Simulation summary

Calculations on Pb substituting for Ga in GaAlPSb (R3m) (1 in 7) with GGA-PBEsol yield a DOS within ~0.4 eV of EF of 0.162 states/eV per atom.

Calculations on a neutral Li interstitial in Al7Te10 (R32) (34-atom cell) with GGA-PBEsol yield a computed largest gap near EF of 1.462 eV and a computed E_LUMO − E_HOMO of 0.000 eV.

With SevenNet-l3i5 (machine-learned potential), we obtain for SnGeTe₂ (No. 8) a formation energy of -0.2 eV atom⁻¹.

With GGA-PBEsol, we obtain for a Zn-for-Al substitution in AlSc (No. 166) (under +4.5% of biaxial strain in the (111) plane, 1 in 16) a DOS within ~0.4 eV of EF of 0.593 states/eV per atom.

With r²SCAN0, we obtain for a neutral Nb-site vacancy in NbOI₂ (No. 1) (32-atom cell) a computed E_LUMO − E_HOMO of 2.044 eV, a M_tot per cell of 1 μ_B and a maximum atom-resolved spin moment of 0.537 μ_B.

Calculations on an atomically thin sheet of SnGeBi₄Se₈ (No. 8) (1 layer) with LDA (remark: doubtful) yield a work function Φ of 5.8 eV.

With GGA-PBE, we obtain for SnGe₂O₆ (No. 5) a cell volume per atom of 16 Å^3/atom.

Calculations on HfTiCN (No. 123) with WC yield a computed band gap of 0.0 eV.

Calculations on a Mo-for-Ti substitution (site 2 of 2) in HfTi₂CN₂ (No. 44) (1 in 10) with PET-OMat-S (machine-learned potential) yield a substitution energy of 2.4 eV.

Calculations on AlGa₂P₂Sb (No. 119) with GGA-PBE yield a formation energy of -0.3 eV atom⁻¹.

With GGA-PBEsol, we obtain for GaIn₂PAs₂ (No. 8) a formation energy of -0.2 eV atom⁻¹.

With SevenNet-l3i5 (machine-learned potential), we obtain for a (110)-oriented surface of hafnon (HfSiO₄) (9.4 Å film) an E_surf of 1.2 J/m^2.

Calculations on Pb substituting for Ta in TaNbWP3 (P3m1) (1 in 4) with r²SCAN (remark: doubtful: it includes the strain energy of another functional's geometry) yield a substitution energy of 6.0 eV.

Calculations on AlGaNP (11-20) (No. 156) (7.1 Å film) with SevenNet-0 (machine-learned potential) yield an E_surf of 0.4 J/m^2.

With HSE06@PBE, we obtain for NbTaLi₂O₆ (No. 38) a computed largest gap near EF of 5.351 eV and a computed E_LUMO − E_HOMO of 5.351 eV.

Calculations on an atomically thin sheet of GaInSe₂ (No. 164) (1 layer) with PBE+D3(BJ) yield a nearest-neighbor distance averaged over all atoms of 2.572 angstrom, a thickness excluding van der Waals radii of 5.126 angstrom and a unit cell dimension a of 3.892 angstrom.

With PET-MAD-S 1.6 (machine-learned potential), we obtain for ZrTiGe2Si2 (F222) a cell volume per atom of 16 Å^3/atom.

With GGA-PBEsol, we obtain for a (110) thin film of HgTe (about 12 Å thick) an E_vac − E_VBM of 4.8 eV.

Calculations on NiMgF₄ (No. 65) with SevenNet-l3i5 (machine-learned potential) yield a cell volume per atom of 11 Å^3/atom.

With GGA-PBEsol, we obtain for MnP-type PdGe (001) (9.5 Å film) (remark: doubtful: it includes the strain energy of another functional's geometry) an E_surf of 1.4 J/m^2.

Calculations on Co₃Al (No. 221) with LDA yield a crystallographic density Dx of 8.149 g/cm3, a nearest-neighbor distance averaged over all atoms of 2.449 angstrom, a unit cell dimension a of 3.463 angstrom, an average distance d_avg from Al to the 12 nearest atoms of 2.449 angstrom and an average distance d_avg from Co to the 12 nearest atoms of 2.449 angstrom.

With GGA-PBE, we obtain for NaCsF₂ (11-20) (No. 166) (5.7 Å film) a CBM depth below vacuum of 1.1 eV.

With TPSS, we obtain for an O-for-N substitution in VN (No. 194) (25% O) a DOS within ~0.4 eV of EF of 0.498 states/eV per atom.

With PET-OMat-S+D3(BJ) (machine-learned potential), we obtain for Al₂GaScIn₂N₆ (No. 8) a formation energy of -0.9 eV atom⁻¹.

Calculations on an atomically thin sheet of SnHf₃Se₂S₆ with RPBE yield a CBM depth below vacuum of 6.1 eV.

With GGA-PBE, we obtain for SnNiCu₂ (001) (No. 63) (8.7 Å film) a work function Φ of 4.6 eV.

With GGA-PBE, we obtain for Au₄Rb₃Cs (No. 123) an elastic stiffness coefficient c13 of 6.54 GPa, an elastic stiffness coefficient c33 of 21.34 GPa, an elastic stiffness coefficient c44 of 6.79 GPa and a polycrystalline Poisson's ratio ν (Hill average) of 0.245.

With GGA-PBEsol, we obtain for a N-for-O substitution (site 2 of 8) in Ti₃HfO₈ (No. 8) (6.25% N) a unit cell dimension a of 12.60 angstrom, a lattice parameter b of 3.836 angstrom, a lattice constant c of 8.766 angstrom, an average distance from the impurity site to the 2 nearest atoms of 1.919 angstrom and a per-atom volume change ΔV/V0 of 0.695 %.

With GGA-PBE, we obtain for GeSiCSn (11-20) (No. 160) (9.3 Å film) (remark: doubtful: it includes the strain energy of another functional's geometry) an E_surf of 1.0 J/m^2.

Calculations on a neutral Cu interstitial in In₇As₆Sb (No. 119) (28-atom cell, from the pure elements) with GGA-PBEsol (remark: doubtful) yield a formation energy of 1.4 eV.

With GGA-PBEsol, we obtain for Ca4In4Sb3As (R3m) an elastic stiffness coefficient c33 of 73.44 GPa, an elastic stiffness coefficient c44 of 28.87 GPa, a highest Γ-point phonon frequency of the simulation cell of 213.8 cm-1, an energy of mixing ΔE_mix (reference states: CaInSb and CaInAs, both in space group R3m) of 4.382 meV atom⁻¹, a polycrystalline Poisson's ratio ν (Hill average) of 0.248 and an aggregate compressional wave velocity VP of 3.819 km s⁻¹.

Calculations on 1T-IrTe₂ (10-10) (13.6 Å film) with optB88-vdW yield a DOS within ~0.2 eV of EF of 0.743 states/eV per atom.